{"compound": "Pd3AsP3Se2", "space_group": "Pbcn", "method": "r2SCAN", "shear modulus [GPa]": 42, "Young's modulus [GPa]": 110}
{"compound": "SrCu2GeSe4", "space_group": "P3121", "method": "r2SCAN", "net magnetic moment [μB/atom]": 0.0}
{"compound": "Hg3ZnS4", "space_group": "I-42m", "method": "HSE06", "computed band gap [eV]": 1.0}
{"compound": "TiNb3S6(10-1) surface", "space_group": "Pm", "method": "r2SCAN+rVV10", "surface energy [J/m2]": 0.5}
{"compound": "Hg4Cd5ZnTe2S8", "space_group": "C2", "system": "neutral Cd vacancy (VCd)", "method": "r2SCAN+rVV10", "change of the net moment by a vacancy [μB]": 0.00}
{"compound": "KBe6I13", "space_group": "R-3", "method": "r2SCAN+rVV10", "density [g/cm³]": 4.15, "energy above competing phases [meV/atom]": 79, "cohesive energy [eV/atom]": 2.83}
{"compound": "Cd3SiO4F2", "space_group": "Pnma", "system": "Br atom occupying a F lattice site (BrF)", "method": "the study of a defect (r2SCAN, against HSE06's band edges, with one trapped carrier's self-interaction removed)", "defect's formation energy in mid-gap, under the growth that favours it [eV]": 0.83}
{"compound": "Sn3O4F4", "space_group": "C2/c", "method": "a fit to the RPA's screening (on r2SCAN's bands)", "inverse range of the screening [Å⁻¹]": 1.41}
{"compound": "AgCuF3", "space_group": "Pnma", "method": "r2SCAN", "computed band gap [eV]": 1.3}
{"compound": "ZnBeS2", "space_group": "P41212", "method": "HSE06", "net magnetic moment [μB/atom]": 0.0}
{"compound": "YHfN2", "space_group": "R-3m", "system": "dilute O dopant", "method": "r2SCAN", "heat of solution of O on N's site [eV]": -5.51, "heat of solution of O on N's site at saturation [eV]": 0.86, "change of volume by one atom of O on N's site [Å³]": -0.2}
{"compound": "Ru(CO)2(CN)2", "space_group": "R-3m", "method": "r2SCAN", "density [g/cm³]": 1.89, "cohesive energy [eV/atom]": 6.04}
{"compound": "Li2MgZn5In10Te4Se18", "space_group": "C2", "method": "r2SCAN+rVV10", "net magnetic moment [μB/atom]": 0.0}
{"compound": "Cs8Sn7PoI8O48", "space_group": "P312", "method": "r2SCANh", "volume [Å³/atom]": 19}
{"compound": "Ta6CN2(2-1-12) surface", "space_group": "P-31m", "method": "PBEsol", "surface energy [J/m2]": 3.3}
{"compound": "Zr3AsS4", "space_group": "R-3m", "method": "r2SCAN", "formation energy [eV/atom]": -1.6}
{"compound": "double perovskite La2MgSnO6", "system": "neutral O vacancy (VO)", "method": "r2SCAN+rVV10", "change of the net moment by a vacancy [μB]": 0.00}
{"compound": "Ru5Os3PdPt", "space_group": "R-3m", "method": "HSE06+D3", "formation energy [eV/atom]": 0.0}
{"compound": "Ba2BeSiO2N2", "space_group": "C2/m", "method": "HSE06", "computed band gap [eV]": 4.1}
{"compound": "Cu2SiO3", "space_group": "P6/mmm", "system": "(11-20) surface", "method": "r2SCAN", "remark": "may be polar", "surface energy [J/m2]": 0.5}
{"compound": "Li2SrO2", "space_group": "P-3m1", "method": "r2SCAN+U, at the ground state's structure", "estimated depth of Ce³⁺'s 5d level below the conduction band [eV]": 0.93}
{"compound": "La3AgSnS7", "space_group": "P63", "method": "r2SCAN+rVV10", "bulk modulus [GPa]": 64}
{"compound": "CaTh2N3F", "space_group": "R-3m", "method": "r2SCAN+rVV10", "volume [Å³/atom]": 16}
{"compound": "Ag2TiNbSe4", "space_group": "Cm", "method": "r2SCAN+rVV10", "remark": "the magnetic order is undecided", "largest atomic moment [μB]": 0.78, "magnetisation [T]": 0.07, "size of the spin polarisation at Fermi level [%]": 81, "lead of parallel spins over the best other order [meV per magnetic atom]": 2}
{"compound": "LaY2SiO5N", "space_group": "Cmc21", "method": "r2SCAN", "bulk modulus [GPa]": 138}
{"compound": "SrLa5W2O12Cl5", "space_group": "P-1", "method": "r2SCAN+rVV10", "density [g/cm³]": 6.10, "energy above competing phases [meV/atom]": 38, "cohesive energy [eV/atom]": 6.46}
{"compound": "BaLa3Sb2", "space_group": "P4/nmm", "method": "r2SCAN+rVV10", "formation energy [eV/atom]": -1.1}
{"compound": "Ag2HgGeTe2S2", "space_group": "C2", "method": "HSE06", "computed band gap [eV]": 0.9}
{"compound": "Nb5Sb9Se20", "space_group": "P1", "method": "r2SCAN+D4", "remark": "the magnetic order is undecided", "largest atomic moment [μB]": 0.91, "magnetisation [T]": 0.03, "size of the spin polarisation at Fermi level [%]": 60, "lead of parallel spins over the best other order [meV per magnetic atom]": 0.0}
{"compound": "Ti3P-type Ta3Si", "system": "dilute Mn dopant", "method": "r2SCAN", "heat of solution of Mn on Si's site [eV]": 0.79, "heat of solution of Mn on Si's site at saturation [eV]": 1.06, "change of volume by one atom of Mn on Si's site [Å³]": -0.2, "binding energy of Mn on Si's site with a vacancy [eV]": 0.27}
{"compound": "Pt3Cd7", "space_group": "Imm2", "method": "r2SCAN", "volume [Å³/atom]": 22}
{"compound": "MgTi4(PO4)6", "space_group": "R-3", "method": "HSE06", "formation energy [eV/atom]": -2.7}